At the SevenNet-l3i5 (machine-learned potential) level, Sn2GeSiO8 (Imm2) shows a ΔEf of -1.78 eV/atom.

According to GGA-PBEsol, Ta2YLaO8 (#5) has a ΔEf of -3.34 eV/atom.

According to PET-OMat-S (machine-learned potential), Fe2Li2PAs (#99) has a ΔEf of -0.54 eV/atom.

At the r2SCAN meta-GGA level, Fe3Mn2 (#69) (remark: doubtful: it includes the strain energy of another functional's geometry) shows a ΔEf of 0.26 eV/atom.

At the GGA-PBE level, MnFeNi (P3m1) (remark: doubtful: it includes the strain energy of another functional's geometry) shows a ΔEf of 0.09 eV/atom.

At the PET-MAD-S 1.6 (machine-learned potential) level, Pt2SSe3 (#10) (remark: doubtful: it includes the strain energy of another functional's geometry) shows a ΔEf of -0.43 eV/atom.

According to SevenNet-0 (machine-learned potential), FeCrTe2 (#164) has a ΔEf of -0.04 eV/atom.

According to GGA-PBEsol, NiAs-type SnIr (#194) (remark: doubtful: it includes the strain energy of another functional's geometry) has a ΔEf of -0.22 eV/atom.